- chlorine-passivated Si(100)-2×1 surface with one chlorine atom on each dimer atom, etch step (*O)2(*SiCl)SiCl + Cl2(g) → (*O)2SiCl2 + *SiCl2 (Cl2 breaking the Si-Si dimer bond; O inserted in two of its back bonds), 1.18 nm² cell: r2SCAN+rVV10 (remark: so low a frequency is only rough) lower bound on the transition state's imaginary frequency 105 cm-1